| compound | symmetry | system | theory | remark | top optical phonon [cm-1] |
|---|---|---|---|---|---|
| SrAg₅ | P6/mmm | under biaxial strain of -1.5% in the (11-20) plane | HSE06 hybrid DFT | without LO-TO splitting | 179 |
| Sr₃In₂O₆ | I4/mmm | - | DFT (PBEsol) | without LO-TO splitting | 612 |
| TiNb₂Al₉ | Fmmm | - | PET-MAD-S 1.6 (machine-learned potential) | without LO-TO splitting | 366 |
| SnSTe | C2/m | (100) biaxial strain, ε_∥ = +1.6%, ε_⊥ = 0 | r2SCAN+rVV10 | without LO-TO splitting | 277 |
| LaSc₃S₄ | Pm-3m | under biaxial strain of +1.5% in the (001) plane | MACE-MPA-0 (machine-learned potential) | without LO-TO splitting | 348 |
| BaNiSn3 | I4mm | - | r2SCAN meta-GGA | without LO-TO splitting | 192 |
| Hf₂AlSiGe | Imm2 | - | HSE06 hybrid DFT | without LO-TO splitting | 426 |
| Zr2AuAg | P4mm | - | DFT (PBEsol) | without LO-TO splitting | 215 |
| SrCoO₆Cl | P312 | - | r2SCAN meta-GGA | without LO-TO splitting | 754 |
| GeSbSe₃ | R-3 | - | SevenNet-l3i5+D3(BJ) (machine-learned potential) | without LO-TO splitting | 288 |
| Cu₂AlBSe₄ | I-4 | [001] axis strained uniaxially by +1.5% | HSEsol | without LO-TO splitting | 580 |
| MgPbSn₂Te₄ | P2/m | - | DFT (PBEsol) | without LO-TO splitting | 166 |